DFT results

| compound | symmetry | case | method | remark | result |
|---|---|---|---|---|---|
| Ga₂PSb | #156 | gallium-site silicon (next to 3 P and 1 Sb), 1 in 18 | DFT (PBEsol) | - | density of states within about 0.4 eV of the Fermi level 0.171 states/eV per atom |
| YCu | Pm-3m | neutral Cu vacancy, 32-atom cell | DFT (PBEsol) | - | density of states within about 0.4 eV of the Fermi level 0.762 states/eV per atom |
| fcc elemental magnesium | - | lithium on a lattice site, 1 in 27 | DFT (r2SCAN) | - | density of states within about 0.4 eV of the Fermi level 0.438 states/eV per atom |
| In | P63/mmc | Sn substituting for In (site 2 of 2), 25% Sn | PBE+D3(BJ) | - | density of states within about 0.4 eV of the Fermi level 0.461 states/eV per atom |
| Rh₃MoZr₂ | #166 | neutral vacant rhodium site, 24-atom cell | DFT (PBE) | - | density of states within about 0.4 eV of the Fermi level 1.005 states/eV per atom |
| MoSiAs | #129 | - | MS2 | - | density of states within about 0.4 eV of the Fermi level 0.538 states/eV per atom |
| NbBaO₃ | #194 | barium-site cesium (site 1 of 2), 1 in 6 | DFT-LDA | - | density of states within about 0.4 eV of the Fermi level 0.242 states/eV per atom |
| NiZnSn2 | P-3m1 | under -2% of biaxial strain in the (0001) plane | rev-vdW-DF2 | - | density of states within about 0.4 eV of the Fermi level 0.405 states/eV per atom |
| C14 Laves phase TiFe2 | P63/mmc | Mn substituting for Ti, 25% Mn | DFT (PBEsol) | - | density of states within about 0.4 eV of the Fermi level 1.214 states/eV per atom; spin polarisation near the Fermi level -5.56 %; net spin moment of the cell 11.36 μB; largest spin moment on one atom 2.975 μB |
| WHfN | #157 | - | DFT-LDA | - | density of states within about 0.4 eV of the Fermi level 0.315 states/eV per atom |
| SnVTe₄ | #10 | - | rVV10 | - | density of states within about 0.4 eV of the Fermi level 0.753 states/eV per atom; largest spin moment on one atom 1.197 μB |
| TiHfSi₂ | #31 | - | vdW-DF2 | - | density of states within about 0.4 eV of the Fermi level 0.352 states/eV per atom |
| AlNb₂N₃ | #12 | - | DFT (PBEsol) | - | density of states within about 0.4 eV of the Fermi level 0.322 states/eV per atom |
| TaHf₃Se₇Te | #156 | tantalum-site rhenium, 1 in 4 | rVV10 | - | density of states within about 0.4 eV of the Fermi level 0.222 states/eV per atom |
| Mo₄S₃Te₅ | - | tellurium-site arsenic (site 2 of 5) in a sheet, 20% As | DFT (PBEsol) | - | density of states within about 0.4 eV of the Fermi level 0.441 states/eV per atom |
| Nb₄N₅ | #87 | - | DFT (PBE) | - | density of states within about 0.4 eV of the Fermi level 0.241 states/eV per atom |
| Sn₂S₃Te | #156 | - | revPBE+D3(BJ) | - | density of states within about 0.4 eV of the Fermi level 0.232 states/eV per atom |
| NbTaC₂ | #156 | - | DFT (PBE) | - | density of states within about 0.4 eV of the Fermi level 0.412 states/eV per atom |
| Mg3FeB8 | Cmmm | neutral Mg vacancy (site 1 of 2), 24-atom cell | DFT (PBE) | - | density of states within about 0.4 eV of the Fermi level 0.325 states/eV per atom; spin polarisation near the Fermi level -6.79 %; net spin moment of the cell 2.406 μB; largest spin moment on one atom 1.722 μB |
| germanium carbide (GeC) | #44 | neutral interstitial hydrogen, 30-atom cell | DFT (PBEsol) | - | density of states within about 0.4 eV of the Fermi level 0.265 states/eV per atom |
| MoW₇ | #12 | - | DFT (PBEsol) | - | density of states within about 0.4 eV of the Fermi level 0.504 states/eV per atom |
| CuAl | #12 | neutral aluminum on the copper site, 36-atom cell | DFT (PBE) | doubtful | density of states within about 0.4 eV of the Fermi level 0.339 states/eV per atom |
| NiCuSeS | #156 | - | DFT (PBE) | - | density of states within about 0.4 eV of the Fermi level 0.533 states/eV per atom |
| WNbGeSi₃ | #6 | neutral germanium on the silicon site (next to 4 Ge, 3 Nb, 1 Si and 2 W), 24-atom cell | DFT (PBE) | - | density of states within about 0.4 eV of the Fermi level 0.268 states/eV per atom |